First-principles data

tetragonal MnPtCu2 (No. 123), neutral platinum vacancy, 32-atom cell by PBEsol → average displacement of first-nearest-neighbor atoms away from the defect site -0.037 angstrom, maximum change in position of a host atom 0.061 angstrom